We ran r2SCAN+D3(BJ) on an atomically thin sheet of HfSSe [C2/m] (2-layer) and found that its mean distance to the nearest neighbour is 2.577 Å, its height between the outermost atoms is 9.319 Å and its mean spacing of the layers is 6.115 Å.
When Al2PAs(11-20) [R3m] (film 4.0 angstroms in thickness) is calculated with SCAN, the ionization energy is 6.10 eV.
When an atomically thin sheet of Sb2OTe2 [C2/m] (2-layer) is calculated with PBE+D3(BJ), the ionization energy is 4.49 eV.
We ran r2SCAN on the point defect Mg_Al in InAlPAs [Pmm2] (substitution level 1/8) and found that its lattice constant a is 4.086 Å, its lattice constant b is 4.113 Å, its lattice constant c is 5.808 Å, its mean distance from the doped site to its 4 nearest neighbours is 2.552 Å and its change in volume per atom is 1.014 %.
When the (100) surface of CaRuO3 [Pnma] (5.5 Å film) is calculated with PBEsol, the mean distance to the nearest neighbour is 1.987 Å, the distance between the film's outermost nuclei is 4.932 Å and the shortest distance between two atoms is 1.865 Å.
We ran HSE06@PBE on the point defect Ge_B in a sheet of boron nitride (substitution level 1/16) and found that its calculated widest gap near the Fermi level is 2.966 eV, its calculated gap between filled and empty levels is 1.940 eV, its net spin moment of the cell is 1 μB and its largest spin moment on one atom is 0.179 μB.
We ran rev-vdW-DF2 on an atomically thin sheet of SnSSe [C2/m] (1 monolayer) and found that its calculated smallest direct gap is 1.035 eV.
We ran PBE on RuNiSi4(101) [P4/mmm] (film 9.6 angstroms in thickness) and found that its mean distance to the nearest neighbour is 2.352 Å, its distance between the film's outermost nuclei is 7.769 Å and its shortest distance between two atoms is 2.301 Å.
When the neutral point defect V_Cl in Pd3In2PCl [R3m] (28-atom host supercell, chemical potentials taken from the elemental phases) is calculated with PET-MAD-S 1.6 (machine-learned potential), the formation energy is 1.90 eV.
We ran r2SCAN on LuInTa2O8 [P2] (remark: doubtful) and found that its hole mass (harmonic mean over directions) is 1.578 m_e.
We ran MACE-MPA-0 (machine-learned potential) on W3Ge2Si4 [C2/m] and found that its lowest optical phonon at the zone centre (negative if imaginary) is 125.9 cm⁻¹.
When Al5InP3As3 [Cm] is calculated with PBEsol, the formation energy is -0.44 eV per atom.
We ran PBEsol on CoPtSi2(001) [P21] (film 4.7 angstroms in thickness) and found that its work function is 4.98 eV.
When W2SiGe3(010) [Amm2] (film 9.4 angstroms in thickness) is calculated with LDA, the work function is 4.70 eV.
We ran WC on Zr2Au(100) [I4/mmm] (film 8.3 angstroms in thickness) (remark: doubtful: it includes the strain energy of another functional's geometry) and found that its surface energy is 1.95 J/m².
We ran PBEsol on A15 Nb3Au and found that its density of states within about 0.4 eV of the Fermi level is 1.163 states/eV per atom, its shear modulus (Hill average) is 75.95 GPa, its Young's modulus (Hill average) is 202.9 GPa, its elastic constant C11 is 387.6 GPa, its elastic constant C12 is 115.2 GPa and its elastic constant C44 is 50.30 GPa.